| Compound | System | Functional | Remark | Result |
|---|---|---|---|---|
| amorphous InGaZnO$_{4}$ | In atom (bonded to 5 O; to 6 O without the defect; 3.27 Å from the defect) at an O vacancy holding one H (charge -1; as H on metal; the missing O was bonded to 2 In and 1 Zn; nearest metals In at 1.9 Å, Zn at 2.2 Å, In at 2.2 Å, Ga at 3.3 Å and Ga at 3.6 Å) | r2SCAN meta-GGA | not checked against measurements; a learned potential made the glass; it may ionize in a larger cell; metals trap two of the electrons, and in HSE06 such forms are almost never as stable as charge +1; includes a lasting rearrangement of the glass; without the cell's charged background, about 0.2 eV higher per unit of positive charge; with the core hole its sign may differ | initial-state In 1s binding-energy shift (relative to its element's mean in the defect-free film) 0.14 eV; initial-state In 1s binding-energy shift (relative to the same atom without the defect) 0.20 eV |
| amorphous mixed oxide of indium, gallium and zinc in the atomic proportions 2:2:1 | In atom (bonded to 6 O; 2.53 Å from the defect) at interstitial H (charge -1; as a hydroxyl; nearest metals Ga at 2.3 Å, In at 2.5 Å, In at 2.7 Å, In at 2.9 Å and Zn at 3.2 Å) | r2SCAN meta-GGA | not checked against measurements; a learned potential made the glass; metals trap two of the electrons, and in HSE06 such forms are almost never as stable as charge +1; without the cell's charged background, about 0.2 eV higher per unit of positive charge; with the core hole its sign may differ | initial-state In 1s binding-energy shift (relative to its element's mean in the defect-free film) -0.27 eV; initial-state In 1s binding-energy shift (relative to the same atom without the defect) -0.02 eV |
| amorphous In-Ga-Zn oxide (In:Ga:Zn = 5:1:6) | In atom (with a share of the trapped electrons; neighbours O at 2.07, 2.20 and 2.41 Å; H at 2.19 Å; nearest metal Zn at 2.61 Å; 2.18 Å from the defect) at an O vacancy holding one H (charge -1; as H on metal; the missing O was bonded to 1 In, 1 Ga and 1 Zn; nearest metals Ga at 1.6 Å, In at 2.2 Å, Zn at 2.9 Å, In at 3.3 Å and In at 3.5 Å) | r2SCAN meta-GGA | not checked against measurements; a learned potential made the glass; it may ionize in a larger cell; metals trap two of the electrons, and in HSE06 such forms are almost never as stable as charge +1; without the cell's charged background, about 0.2 eV higher per unit of positive charge; with the core hole its sign may differ | initial-state In 1s binding-energy shift (relative to its element's mean in the defect-free film) 0.16 eV; initial-state In 1s binding-energy shift (relative to the same atom without the defect) 0.30 eV |
| amorphous mixed oxide of indium, gallium and zinc in the atomic proportions 5:1:3 | In atom (bonded to 5 O; to 6 O without the defect; 2.29 Å from the defect) at an O vacancy (charge +2; the missing O was bonded to 3 In and 1 Zn; nearest metals In at 2.3 Å, In at 2.3 Å, Zn at 2.6 Å, In at 2.6 Å and In at 3.7 Å) | r2SCAN meta-GGA | not checked against measurements; a learned potential made the glass; without the cell's charged background, about 0.2 eV higher per unit of positive charge; with the core hole its sign may differ | initial-state In 1s binding-energy shift (relative to its element's mean in the defect-free film) 0.41 eV; initial-state In 1s binding-energy shift (relative to the same atom without the defect) 0.41 eV |
| amorphous In-Ga-Zn oxide (In:Ga:Zn = 3:1:1) | In atom (bonded to 4 O; 3.21 Å from the defect) at an O vacancy holding two H (charge +2; as one H on metal and a hydroxyl; the missing O was bonded to 3 In and 1 Ga; nearest metals Ga at 1.7 Å, In at 2.3 Å, In at 2.6 Å, In at 2.9 Å and In at 3.3 Å) | r2SCAN meta-GGA | not checked against measurements; a learned potential made the glass; without the cell's charged background, about 0.2 eV higher per unit of positive charge; with the core hole its sign may differ | initial-state In 1s binding-energy shift (relative to its element's mean in the defect-free film) -0.07 eV; initial-state In 1s binding-energy shift (relative to the same atom without the defect) 0.07 eV |
| amorphous indium zinc oxide with an atomic In:Zn ratio of 1:2 | In atom (bonded to 6 O; 3.86 Å from the defect) at an O vacancy holding one H (charge -1; as H on metal; the missing O was bonded to 2 In and 2 Zn; nearest metals Zn at 1.9 Å, Zn at 2.0 Å, In at 2.2 Å, In at 2.4 Å and Zn at 3.3 Å) | r2SCAN meta-GGA | not checked against measurements; a learned potential made the glass; it may ionize in a larger cell; metals trap two of the electrons, and in HSE06 such forms are almost never as stable as charge +1; without the cell's charged background, about 0.2 eV higher per unit of positive charge; with the core hole its sign may differ | initial-state In 1s binding-energy shift (relative to its element's mean in the defect-free film) 0.02 eV; initial-state In 1s binding-energy shift (relative to the same atom without the defect) -0.09 eV |
| amorphous indium zinc oxide with an atomic In:Zn ratio of 1:1 | In atom (bonded to 6 O; 2.69 Å from the defect) at interstitial H (charge +1; as a hydroxyl; nearest metals In at 2.5 Å, In at 2.7 Å, In at 2.7 Å, Zn at 2.8 Å and Zn at 2.9 Å) | r2SCAN meta-GGA | not checked against measurements; a learned potential made the glass; includes a lasting rearrangement of the glass; without the cell's charged background, about 0.2 eV higher per unit of positive charge; with the core hole its sign may differ | initial-state In 1s binding-energy shift (relative to its element's mean in the defect-free film) -0.48 eV; initial-state In 1s binding-energy shift (relative to the same atom without the defect) 0.15 eV |
| amorphous mixed oxide of indium, gallium and zinc in the atomic proportions 4:2:3 | In atom (neighbours O at 2.09, 2.12, 2.12, 2.17, 2.18 and 2.29 Å; nearest metal In at 2.92 Å), defect-free, quenched sample 5 | r2SCAN meta-GGA | not checked against measurements; a learned potential made the glass | initial-state In 1s binding-energy shift (relative to its element's mean in the defect-free film) -0.15 eV |
| amorphous mixed oxide of indium, gallium and zinc in the atomic proportions 2:1:2 | In atom (bonded to 6 O; 2.53 Å from the defect) at interstitial H (charge -1; as a hydroxyl; nearest metals Zn at 2.4 Å, In at 2.5 Å, Zn at 2.7 Å, Zn at 2.7 Å and In at 2.9 Å) | r2SCAN meta-GGA | not checked against measurements; a learned potential made the glass; metals trap two of the electrons, and in HSE06 such forms are almost never as stable as charge +1; includes a lasting rearrangement of the glass; without the cell's charged background, about 0.2 eV higher per unit of positive charge; with the core hole its sign may differ | initial-state In 1s binding-energy shift (relative to its element's mean in the defect-free film) 0.59 eV; initial-state In 1s binding-energy shift (relative to the same atom without the defect) 0.49 eV |
| amorphous indium gallium oxide with an atomic In:Ga ratio of 1:5 | In atom (bonded to 5 O; 2.52 Å from the defect) at interstitial H (charge -1; as H on metal; nearest metals Ga at 1.5 Å, Ga at 2.5 Å, In at 2.5 Å, Ga at 3.0 Å and Ga at 3.2 Å) | r2SCAN meta-GGA | not checked against measurements; a learned potential made the glass; usually not the lowest form at this charge; includes a lasting rearrangement of the glass; without the cell's charged background, about 0.2 eV higher per unit of positive charge; with the core hole its sign may differ | initial-state In 1s binding-energy shift (relative to its element's mean in the defect-free film) 0.08 eV; initial-state In 1s binding-energy shift (relative to the same atom without the defect) -0.16 eV |
| amorphous In-Ga-Zn oxide (In:Ga:Zn = 2:1:1) | In atom (bonded to 5 O; 3.12 Å from the defect) at interstitial H (charge -1; as a hydroxyl; nearest metals Zn at 2.5 Å, Ga at 2.8 Å, In at 2.8 Å, In at 3.0 Å and In at 3.0 Å) | r2SCAN meta-GGA | not checked against measurements; a learned potential made the glass; it may ionize in a larger cell; metals trap two of the electrons, and in HSE06 such forms are almost never as stable as charge +1; without the cell's charged background, about 0.2 eV higher per unit of positive charge; with the core hole its sign may differ | initial-state In 1s binding-energy shift (relative to its element's mean in the defect-free film) -0.28 eV; initial-state In 1s binding-energy shift (relative to the same atom without the defect) 0.09 eV |
| amorphous mixed oxide of indium, gallium and zinc in the atomic proportions 3:1:2 | In atom (bonded to 5 O; 2.94 Å from the defect) at an O vacancy holding one H (charge +1; as H on metal; the missing O was bonded to 2 In and 2 Zn; nearest metals Zn at 1.9 Å, In at 2.1 Å, In at 2.9 Å, Zn at 3.1 Å and Ga at 3.1 Å) | r2SCAN meta-GGA | not checked against measurements; a learned potential made the glass; without the cell's charged background, about 0.2 eV higher per unit of positive charge; with the core hole its sign may differ | initial-state In 1s binding-energy shift (relative to its element's mean in the defect-free film) -0.31 eV; initial-state In 1s binding-energy shift (relative to the same atom without the defect) -0.06 eV |